Ge4SSe3 (Pm), -1% biaxial strain in the (001) plane / rev-vdW-DF2 / longest distance from Ge to its first shell of neighbours 2.601 Å / strain normal to the (001) plane 0.358 %
Mg2SnGeO6 (Cm), +1.6% biaxial strain in the (100) plane / DFT-PBEsol / longest distance from Ge to its first shell of neighbours 1.870 Å / strain normal to the (100) plane -1.594 %